With PBE+D3(BJ), we obtain for Al2SeS in P63mc, no. 186 a density of 2.978 g/cm3, a mean nearest-neighbour distance of 2.385 angstrom, a cell length a of 3.640 angstrom, a c lattice constant of 16.04 angstrom and an Al-site bond length averaged over the 4 nearest neighbours of 2.430 angstrom.
Calculations on WZrO4 in P4/mmm, no. 123 with DFT (PBEsol) yield a density of 9.127 g/cm3, a mean nearest-neighbour distance of 2.134 angstrom, a cell length a of 3.552 angstrom, a c lattice constant of 4.891 angstrom and a Zr-site bond length averaged over the 4 nearest neighbours of 2.191 angstrom.
Calculations on Sr2RuHfO6 in P4/mmm, no. 123 with DFT (PBE) yield a density of 6.848 g/cm3, a mean nearest-neighbour distance of 2.174 angstrom, a cell length a of 4.059 angstrom, a c lattice constant of 8.106 angstrom and a Ru-site bond length averaged over the 4 nearest neighbours of 2.007 angstrom.
With PBE+D3(BJ), we obtain for Ga2AlB3P6 in Amm2, no. 38 a density of 2.687 g/cm3, a mean nearest-neighbour distance of 2.086 angstrom, a cell length a of 7.000 angstrom, a unit cell dimension b of 3.615 angstrom, a c lattice constant of 18.79 angstrom and a P-site bond length averaged over the 3 nearest neighbours of 2.087 angstrom.
Calculations on BeMg3Hg3Te7 in R3m, no. 160 with DFT-LDA yield a density of 5.949 g/cm3, a mean nearest-neighbour distance of 2.699 angstrom, a cell length a of 4.454 angstrom, a c lattice constant of 76.85 angstrom and an average distance from the Te site to the atoms in its nearest-neighbour shell of 2.734 angstrom.
Calculations on TaTiO4 in Cmmm, no. 65 with DFT (PBE) yield a density of 7.071 g/cm3, a mean nearest-neighbour distance of 2.018 angstrom, a cell length a of 6.678 angstrom, a unit cell dimension b of 6.815 angstrom, a c lattice constant of 3.022 angstrom and a Ti-site bond length averaged over the 6 nearest neighbours of 2.024 angstrom.
With DFT (PBEsol), we obtain for A15 Nb3Rh (+0.8% biaxial strain in the (001) plane) a density of 9.418 g/cm3, a mean nearest-neighbour distance of 2.633 angstrom, a shortest Nb–neighbor distance in the first coordination shell of 2.541 angstrom, a longest Nb bond length in the first coordination shell of 3.145 angstrom and an out-of-plane strain ε⊥ for the (001) orientation of -0.451 %.
Calculations on Ba2ZrPbO6 in Fm-3m with DFT (PBE) yield a density of 7.055 g/cm3, a mean nearest-neighbour distance of 2.293 angstrom, a cell length a of 8.572 angstrom and a Pb-site bond length averaged over the 6 nearest neighbours of 2.189 angstrom.
With DFT (PBEsol), we obtain for anatase-type zirconia a density of 4.840 g/cm3. Experiment gives ZrO2 (α, P21/c) a density of 5.68 g/cm³.
Calculations on BaAl2SnO6 in Imm2 with DFT (PBE) yield a density of 5.879 g/cm3, a mean nearest-neighbour distance of 2.002 angstrom, a cell length a of 5.615 angstrom, a unit cell dimension b of 7.652 angstrom, a c lattice constant of 5.338 angstrom and a Sn-site bond length averaged over the 5 nearest neighbours of 2.142 angstrom.
Calculations on SiPCl in Ima2, no. 46 with PBE+D3(BJ) yield a density of 2.109 g/cm3, a mean nearest-neighbour distance of 2.200 angstrom, a cell length a of 5.613 angstrom, a unit cell dimension b of 4.955 angstrom, a c lattice constant of 10.70 angstrom and a Cl-site bond length averaged over the 2 nearest neighbours of 2.315 angstrom.
Calculations on hexagonal yttrium orthoaluminate with DFT (PBEsol) yield a density of 4.673 g/cm3, a mean nearest-neighbour distance of 1.929 angstrom, a cell length a of 3.442 angstrom, a c lattice constant of 11.35 angstrom and a shortest interatomic distance involving Al of 1.807 angstrom. Measurements on YAlO3 (P63/mmc) find a = 3.678, c = 10.52 Å (hexagonal). Measurements on YAlO3 (perovskite, Pnma) find a density of 5.35 g/cm³ (from unit-cell volume).
With DFT (PBE), we obtain for HfZr3Se8 in R-3m, no. 166 a density of 6.295 g/cm3, a mean nearest-neighbour distance of 2.844 angstrom, a cell length a of 4.655 angstrom, a c lattice constant of 45.71 angstrom and a Se-site bond length averaged over the 4 nearest neighbours of 2.853 angstrom.
Calculations on CaTiAsBr in Pmm2 with DFT (PBEsol) yield a density of 4.491 g/cm3, a mean nearest-neighbour distance of 2.677 angstrom, a cell length a of 4.172 angstrom, a unit cell dimension b of 5.346 angstrom, a c lattice constant of 4.025 angstrom and a Br-site bond length averaged over the 4 nearest neighbours of 2.707 angstrom.
With DFT (PBEsol), we obtain for tetragonal silver gallium sulfide (started as Cc) a density of 4.795 g/cm3, a mean nearest-neighbour distance of 2.341 angstrom, a cell length a of 5.650 angstrom, a c lattice constant of 10.49 angstrom and a shortest interatomic distance involving Ag of 2.500 angstrom. Measurements on it find a density of 4.72 g/cm³ (chalcopyrite, X-ray) and a = 5.755, c = 10.28 Å (chalcopyrite, 298 K).
With DFT (PBEsol), we obtain for MgCuAl4O8 in F-43m, no. 216 (+2% uniaxial strain along [001]) a density of 4.036 g/cm3, a mean nearest-neighbour distance of 1.918 angstrom, a shortest Al–neighbor distance in the first coordination shell of 1.907 angstrom, a longest Al bond length in the first coordination shell of 1.939 angstrom and an average strain perpendicular to the loading direction of -0.796 %.